- film of SrTiO3(100) on t-ZrO2(001): r²SCAN+rVV10 with HSE06 band edges valence band discontinuity ΔE_v (positive if higher in SrTiO3) 1.08 eV, conduction band discontinuity ΔE_c (positive if higher in SrTiO3) -1.27 eV
- hexagonal NbN(10-10)/RbNdSe2(10-14): r²SCAN+rVV10 minimum interfacial distance 2.95 angstrom, interface dipole 0.948 eV
- PtTe2/In2Se3-oct heterobilayer: r²SCAN+rVV10 with HSE06 band edges (remark: unreliable, as it has next to no gap; this method failed a lab check: barrier for holes) valence band discontinuity ΔE_v (positive if higher in In2Se3-oct) -1.94 eV
- RbH(100)/ZnSb2O6(100): r²SCAN+rVV10 ideal work of separation (W_sep) 0.414 J/m2, minimum interfacial distance 2.81 angstrom, interface dipole -2.52 eV